Computed values

aluminium (Al) (initial space group R3̄m) was studied in DFT (PBE), where its ρ_calc equals 2.722 g/cm^3, its mean NN distance equals 2.855 Å, its unit-cell parameter a equals 4.038 Å and its smallest separation between any aluminum atom and another atom equals 2.855 Å. Experimentally, it has a density of 2690 kg/m³ (fcc) and a = 4.05 Å.

In₆AlN₇ (space group I4̄m2) was studied in DFT (LDA), where its ρ_calc equals 6.738 g/cm^3, its mean NN distance equals 2.091 Å, its unit-cell parameter a equals 3.433 Å, its unit-cell parameter c equals 34.05 Å and its avg. NN distance at the N site (4 neighbors) equals 2.106 Å.

Within PBE+D3(BJ), tellurium (Te) (space group Pm3̄m) (initial space group R3̄m) is found to have a ρ_calc of 6.824 g/cm^3, a mean NN distance of 3.143 Å, a unit-cell parameter a of 3.143 Å and a smallest separation between any tellurium atom and another atom of 3.143 Å. Experimentally, Te (hcp) has a density of 6240 kg/m³.

Hg₄S₂TeSe (space group P4̄m2) was studied in DFT (PBEsol), where its ρ_calc equals 7.805 g/cm^3, its mean NN distance equals 2.613 Å, its unit-cell parameter a equals 4.330 Å, its unit-cell parameter c equals 24.35 Å and its avg. NN distance at the Hg site (4 neighbors) equals 2.649 Å.

Within DFT (PBEsol), trigonal elemental selenium (space group P3₂21) is found to have a ρ_calc of 5.455 g/cm^3, a mean NN distance of 2.443 Å, a unit-cell parameter a of 4.029 Å, a unit-cell parameter c of 5.131 Å and an avg. NN distance at the Se site (2 neighbors) of 2.443 Å. When Se (P3221) is measured, the density is 4.79 g/cm³ (α, blue, hexagonal, 293 K) and a = 4.364, c = 4.959 Å (trigonal (A8)).

spinel magnesium scandium sulfide (+3% biaxial strain parallel to (001)) was studied in DFT (PBEsol), where its ρ_calc equals 2.685 g/cm^3, its mean NN distance equals 2.487 Å, its smallest first-neighbour distance of magnesium equals 2.460 Å, its maximum first-shell bond length around magnesium equals 2.460 Å and its out-of-plane strain normal to (001) equals -4.637 %.

PbZn4S5 (space group I-4m2) was studied in DFT (PBE), where its ρ_calc equals 4.591 g/cm^3, its mean NN distance equals 2.417 Å, its unit-cell parameter a equals 3.942 Å, its unit-cell parameter c equals 29.29 Å and its avg. NN distance at the Pb site (4 neighbors) equals 2.835 Å.

Within PBE+D3(BJ), aluminium bromide (AlBr₃) (space group C2/m) is found to have a ρ_calc of 4.079 g/cm^3, a mean NN distance of 2.509 Å, a unit-cell parameter a of 6.339 Å, a b lattice parameter of 10.97 Å, a unit-cell parameter c of 6.572 Å and an angle between the a and c axes of the conventional cell of 108.2 °. When AlBr3 (monoclinic, P21/c) is measured, the density is 3.2 g/cm³ (298 K).

Within DFT (PBE), MgSiSb₂ (space group R3m) is found to have a ρ_calc of 3.904 g/cm^3, a mean NN distance of 2.633 Å, a unit-cell parameter a of 4.437 Å, a unit-cell parameter c of 22.15 Å and an avg. NN distance at the Mg site (4 neighbors) of 2.770 Å.

Cd4TeO7 (space group F-43m) was studied in DFT (LDA), where its ρ_calc equals 6.144 g/cm^3 and its avg. NN distance at the Cd site (4 neighbors) equals 2.127 Å.

Ta₂NbC₃ (space group P6̄2m) was studied in DFT (r2SCAN), where its ρ_calc equals 11.17 g/cm^3, its mean NN distance equals 2.170 Å, its unit-cell parameter a equals 5.296 Å, its unit-cell parameter c equals 3.003 Å and its avg. NN distance at the C site (5 neighbors) equals 2.190 Å.

Within DFT (PBEsol), ThFe4Al8 (space group I4/mmm) is found to have a ρ_calc of 5.890 g/cm^3, a mean NN distance of 2.587 Å, a unit-cell parameter a of 8.711 Å, a unit-cell parameter c of 4.988 Å and an avg. NN distance at the Fe site (10 neighbors) of 2.564 Å.